{"formula": "CCC adsorbed on the Mo (111) facet", "xc": "rev-vdW-DF2", "remark": "some starts fell apart, so it may be short-lived", "net Bader charge on the adsorbate [e]": -1.91, "work function change on adsorption (one adsorbate per 1.2 nm²) [eV]": 0.19, "highest harmonic wavenumber of the adsorbate [cm-1]": 1401}
{"formula": "SiMe3(NHSiMe3) adsorbed on α-cristobalite SiO2(101) with 2.4 OSiMe3 and 2.4 OH per nm²", "case": "coverage 0.61 × 10¹⁴ cm⁻², molecular state", "xc": "r2SCAN+rVV10", "remark": "one of several forms of this termination", "net Bader charge on the adsorbate [e]": 0.00, "vacuum level shift on adsorption [eV]": 0.07}
{"formula": "SiMe3Cl adsorbed on Si(111), with one Cl on each top Si atom", "case": "coverage 0.87 × 10¹⁴ cm⁻², molecular state", "xc": "r2SCAN+rVV10", "net Bader charge on the adsorbate [e]": 0.01, "vacuum level shift on adsorption [eV]": -0.23}
{"formula": "CHCH2CHC adsorbed on the Ru (0001) facet", "xc": "rev-vdW-DF2", "net Bader charge on the adsorbate [e]": -0.84, "work function change on adsorption (one adsorbate per 1.02 nm²) [eV]": -0.55, "highest harmonic wavenumber of the adsorbate [cm-1]": 3042}
{"formula": "cyclo-C(CHCH2)CHCHCHCH_ads at the Rh(211) surface", "xc": "rev-vdW-DF2", "net Bader charge on the adsorbate [e]": -0.24, "work function change on adsorption (one adsorbate per 1.07 nm²) [eV]": -0.79, "highest harmonic wavenumber of the adsorbate [cm-1]": 3106}
{"formula": "Cl2/a-HfO2 with 6.7 surface OH groups per nm²", "case": "coverage 0.84 × 10¹⁴ cm⁻², molecular state", "xc": "r2SCAN+rVV10", "remark": "one small patch, and a learned potential made the glass", "net Bader charge on the adsorbate [e]": -0.20, "vacuum level shift on adsorption [eV]": 0.45}
{"formula": "HCl adsorbed on Si-terminated C54-TiSi2(111) precovered with 8.8 Si per nm²", "case": "1.36 nm² cell", "xc": "rev-vdW-DF2", "net Bader charge on the adsorbate [e]": -0.07, "work function change on adsorption [eV]": 0.18, "highest harmonic wavenumber of the adsorbate [cm-1]": 2465}
{"formula": "CH3CHCHC adsorbed on Ir(211)", "xc": "rev-vdW-DF2", "net Bader charge on the adsorbate [e]": -0.37, "work function change on adsorption (one adsorbate per 1.09 nm²) [eV]": -0.52, "highest harmonic wavenumber of the adsorbate [cm-1]": 3020}